Task: estimate the r²SCAN result for Ba2CuAl7 (P-4m2).
Answer: bare Drude plasma energy 3.68 eV, minimum Drude plasma frequency over polarization directions 2.65 eV, lowest plasmon energy ħω_pl 11.80 eV, solar absorptance α_s (opaque) 41 %, visible light transmittance of a 10 nm film 18 % and width of the hyperbolic frequency range 0.00 eV

Q: What does r²SCAN give for Mg2Pt9Ge (P4/mmm)?
A: The bare Drude plasma energy is 4.46 eV, the minimum Drude plasma frequency over polarization directions is 3.85 eV, the lowest plasmon energy ħω_pl is 20.23 eV, the solar absorptance α_s (opaque) is 38 %, the visible light transmittance of a 10 nm film is 12 % and the width of the hyperbolic frequency range is 0.00 eV.

Q: What does r²SCAN give for ZrInGa2 (P4/mmm)?
A: The bare Drude plasma energy is 6.76 eV, the minimum Drude plasma frequency over polarization directions is 6.51 eV, the lowest plasmon energy ħω_pl is 14.22 eV, the −Re(ε)/Im(ε) at a wavelength of 633 nm is 0.27, the solar absorptance α_s (opaque) is 33 % and the visible light transmittance of a 10 nm film is 20 %.

Task: estimate the r²SCAN result for Ca5Pt4Ag (P4/mmm).
Answer: bare Drude plasma energy 4.45 eV, minimum Drude plasma frequency over polarization directions 3.88 eV, lowest plasmon energy ħω_pl 10.40 eV, −Re(ε)/Im(ε) at a wavelength of 633 nm 1.2, solar absorptance α_s (opaque) 32 % and visible light transmittance of a 10 nm film 35 %

Task: estimate the r²SCAN result for Ru4Al3P (Pmmm).
Answer: bare Drude plasma energy 5.83 eV, minimum Drude plasma frequency over polarization directions 5.12 eV, lowest plasmon energy ħω_pl 1.58 eV, width of the transparent region above the plasmon frequency 0.00 eV, solar absorptance α_s (opaque) 45 % and visible light transmittance of a 10 nm film 39 %

Q: What does r²SCAN give for PtAuAl2 (P4mm)?
A: The bare Drude plasma energy is 6.01 eV, the minimum Drude plasma frequency over polarization directions is 5.72 eV, the lowest plasmon energy ħω_pl is 18.96 eV, the interband threshold energy E_ib is 0.39 eV, the −Re(ε)/Im(ε) at a wavelength of 633 nm is 0.06 and the solar absorptance α_s (opaque) is 44 %.

Q: What does r²SCAN give for Ti8Si2C3N3 (P-3m1)?
A: The bare Drude plasma energy is 3.22 eV, the minimum Drude plasma frequency over polarization directions is 1.90 eV, the lowest plasmon energy ħω_pl is 13.72 eV, the −Re(ε)/Im(ε) at a wavelength of 633 nm is 0.16, the solar absorptance α_s (opaque) is 41 % and the visible light transmittance of a 10 nm film is 23 %.

Q: What does r²SCAN give for SmCoAsO (P4/nmm)?
A: The bare Drude plasma energy is 3.43 eV, the minimum Drude plasma frequency over polarization directions is 0.55 eV, the lowest plasmon energy ħω_pl is 15.52 eV, the interband threshold energy E_ib is 0.33 eV, the solar absorptance α_s (opaque) is 61 % and the visible light transmittance of a 10 nm film is 45 %.

Task: estimate the r²SCAN result for Y4C2O (Imma).
Answer: bare Drude plasma energy 1.46 eV, minimum Drude plasma frequency over polarization directions 1.34 eV, lowest plasmon energy ħω_pl 13.38 eV, solar absorptance α_s (opaque) 66 %, visible light transmittance of a 10 nm film 51 % and width of the hyperbolic frequency range 0.00 eV

Task: estimate the r²SCAN result for Mg3Pt2Ga3 (Cmcm).
Answer: bare Drude plasma energy 5.30 eV, minimum Drude plasma frequency over polarization directions 4.06 eV, lowest plasmon energy ħω_pl 14.63 eV, −Re(ε)/Im(ε) at a wavelength of 633 nm 1.0, solar absorptance α_s (opaque) 27 % and visible light transmittance of a 10 nm film 30 %

Q: What does r²SCAN give for La2Pd4GeSb3 (P-4m2)?
A: The bare Drude plasma energy is 3.75 eV, the minimum Drude plasma frequency over polarization directions is 2.74 eV, the lowest plasmon energy ħω_pl is 12.28 eV, the solar absorptance α_s (opaque) is 46 %, the visible light transmittance of a 10 nm film is 31 % and the width of the hyperbolic frequency range is 0.00 eV.

Task: estimate the r²SCAN result for Mg2Cu4Zn3 (C2/m).
Answer: bare Drude plasma energy 7.96 eV, minimum Drude plasma frequency over polarization directions 7.57 eV, lowest plasmon energy ħω_pl 12.65 eV, −Re(ε)/Im(ε) at a wavelength of 633 nm 0.71, solar absorptance α_s (opaque) 24 % and visible light transmittance of a 10 nm film 29 %

Task: estimate the r²SCAN result for MgPd7Si2 (I4/mmm).
Answer: bare Drude plasma energy 4.21 eV, lowest plasmon energy ħω_pl 15.59 eV, −Re(ε)/Im(ε) at a wavelength of 633 nm 0.34, solar absorptance α_s (opaque) 37 %, visible light transmittance of a 10 nm film 25 % and width of the hyperbolic frequency range 0.00 eV

Q: What does r²SCAN give for BaPd5P2 (Immm)?
A: The bare Drude plasma energy is 3.53 eV, the minimum Drude plasma frequency over polarization directions is 2.24 eV, the lowest plasmon energy ħω_pl is 21.02 eV, the solar absorptance α_s (opaque) is 50 %, the visible light transmittance of a 10 nm film is 35 % and the width of the hyperbolic frequency range is 0.00 eV.

Task: estimate the r²SCAN result for Sc2Fe3Ru (P63/mmc).
Answer: bare Drude plasma energy 2.50 eV, lowest plasmon energy ħω_pl 9.43 eV, −Re(ε)/Im(ε) at a wavelength of 633 nm 0.14, solar absorptance α_s (opaque) 41 %, visible light transmittance of a 10 nm film 23 % and width of the hyperbolic frequency range 0.00 eV

Task: estimate the r²SCAN result for Hf2CuAl3 (R-3m).
Answer: bare Drude plasma energy 3.77 eV, solar absorptance α_s (opaque) 45 %, visible light transmittance of a 10 nm film 23 % and avg. Im ε_inter for λ from 800 to 2500 nm 33

Q: What does r²SCAN give for SrCu2SiP (I4mm)?
A: The bare Drude plasma energy is 4.52 eV, the minimum Drude plasma frequency over polarization directions is 4.10 eV, the lowest plasmon energy ħω_pl is 15.19 eV, the solar absorptance α_s (opaque) is 54 %, the visible light transmittance of a 10 nm film is 34 % and the width of the hyperbolic frequency range is 0.22 eV.

Q: What does r²SCAN give for Sc2SiSb (Cmcm)?
A: The bare Drude plasma energy is 2.54 eV, the minimum Drude plasma frequency over polarization directions is 1.75 eV, the lowest plasmon energy ħω_pl is 15.99 eV, the solar absorptance α_s (opaque) is 52 %, the visible light transmittance of a 10 nm film is 26 % and the width of the hyperbolic frequency range is 0.00 eV.

Task: estimate the r²SCAN result for Sc5Ru4Rh (P4/mmm).
Answer: bare Drude plasma energy 6.42 eV, minimum Drude plasma frequency over polarization directions 5.87 eV, lowest plasmon energy ħω_pl 11.21 eV, solar absorptance α_s (opaque) 40 %, visible light transmittance of a 10 nm film 36 % and width of the hyperbolic frequency range 0.00 eV

Q: What does r²SCAN give for ScZrPt2 (Cmcm)?
A: The bare Drude plasma energy is 4.06 eV, the minimum Drude plasma frequency over polarization directions is 2.49 eV, the lowest plasmon energy ħω_pl is 13.19 eV, the −Re(ε)/Im(ε) at a wavelength of 633 nm is 0.20, the solar absorptance α_s (opaque) is 42 % and the visible light transmittance of a 10 nm film is 31 %.

Task: estimate the r²SCAN result for CuAgIn (Pnma).
Answer: bare Drude plasma energy 7.11 eV, minimum Drude plasma frequency over polarization directions 6.43 eV, lowest plasmon energy ħω_pl 11.35 eV, −Re(ε)/Im(ε) at a wavelength of 633 nm 0.78, solar absorptance α_s (opaque) 25 % and visible light transmittance of a 10 nm film 19 %

Q: What does r²SCAN give for Ta6W5Mo (Immm)?
A: The bare Drude plasma energy is 7.54 eV, the minimum Drude plasma frequency over polarization directions is 7.36 eV, the −Re(ε)/Im(ε) at a wavelength of 633 nm is 0.21, the solar absorptance α_s (opaque) is 35 %, the visible light transmittance of a 10 nm film is 28 % and the width of the hyperbolic frequency range is 0.00 eV.

Task: estimate the r²SCAN result for Zr2AlSi2 (Immm).
Answer: bare Drude plasma energy 4.29 eV, minimum Drude plasma frequency over polarization directions 3.61 eV, lowest plasmon energy ħω_pl 17.45 eV, solar absorptance α_s (opaque) 45 %, visible light transmittance of a 10 nm film 21 % and width of the hyperbolic frequency range 0.00 eV

Q: What does r²SCAN give for W3Al2Si4 (C2)?
A: The bare Drude plasma energy is 2.82 eV, the minimum Drude plasma frequency over polarization directions is 2.11 eV, the lowest plasmon energy ħω_pl is 21.63 eV, the solar absorptance α_s (opaque) is 56 %, the visible light transmittance of a 10 nm film is 23 % and the width of the hyperbolic frequency range is 0.00 eV.